Simulation summary

atomic H adsorbed on Ru(0001) precovered with 2.9 CH2CHCH2 per nm², 1.02 nm² cell by optB88-vdW//rev-vdW-DF2 (remark: the same calculation in rev-vdW-DF2 missed its lab check on clean surfaces) => E_f [reference species: H2(g)] -0.50 eV, E_ads − E_ads(clean surface), positive if weaker 0.05 eV
Cu(CH3NC(CH2)NCH3) adsorbed on Al/Cu-terminated θ-CuAl2(101) by r²SCAN+rVV10//rev-vdW-DF2 (remark: the same calculation in rev-vdW-DF2 missed its lab check) => formation energy referenced to solid Cu and gas-phase CH4, NH3 and H2 4.16 eV
interstitial Cl in amorphous In-Ga-Zn oxide (In:Ga:Zn = 3:2:1), at a site where it rests at charge -1 as a chloride ion, with Cl bonded to In at 2.48 Å, In at 2.60 Å, In at 2.77 Å, Fermi level at the conduction band minimum, against ½Cl2 by DFT (r2SCAN) (remark: a learned potential made the glass; not checked against measurements; one site in one model) => defect formation energy, q = -1 -0.62 eV
interstitial H near the interface of HfO2/SiO2 on Si(001) (model 2), 0.6 Å into the Si from interface 4, the lower (001) face of Si against SiO2, bonded to 1 O at charge +1, bonded to 1 Hf + 1 Si at charge -1, Fermi level at the VBM of Si, against H2 molecules by hybrid DFT (HSE06) (remark: one site in one model; its depth differs with its charge; not checked against measurements) => formation energy (q = +1) -0.29 eV, formation energy (q = -1) 1.75 eV
adsorbed RuCl on Al/Ru-terminated RuAl(110) by r²SCAN+rVV10//rev-vdW-DF2 (remark: the same calculation in rev-vdW-DF2 missed its lab check; the slab's lower magnetic state isn't used) => formation energy E_f with respect to solid ruthenium and gaseous HCl and H2 -0.19 eV
germanium vacancy close to the Ge(001)/Al2O3 interface, Al2O3 on the upper Ge(001) face, interface 1, 4.7 Å into the Ge, site with 4 Ge bonds, E_F = E_VBM(Ge), μ from Ge by hybrid DFT (HSE06) (remark: one site in one model; not converged with the cell's size; not checked against measurements) => formation energy (q = +1) 3.24 eV, formation energy (q = 0) 2.89 eV, formation energy (q = -1) 2.94 eV, formation energy (q = -2) 2.83 eV, formation energy (q = -3) 3.38 eV
Hf(cyclo[CCHCHCHCH])(N(CH3)2)3 adsorbed on Si-terminated HfSi(210) (axes b < c < a) by r²SCAN+rVV10//rev-vdW-DF2 (remark: the same calculation in rev-vdW-DF2 missed its lab check; an adsorbate's ring lies on the surface, and has nearly left its metal) => formation energy referenced to solid Hf and gas-phase CH4, NH3 and H2 7.63 eV
SiHCl2 adsorbed on Ru/Si-terminated CsCl-type RuSi(110) precovered with 6.2 CO per nm², slab cell with a surface area of 0.97 nm² by r²SCAN+rVV10//rev-vdW-DF2 (remark: the same calculation in rev-vdW-DF2 missed its lab check on clean surfaces) => formation energy E_f with respect to gaseous HCl, SiH4 and H2 -3.11 eV, E_ads − E_ads(clean surface), positive if weaker 0.17 eV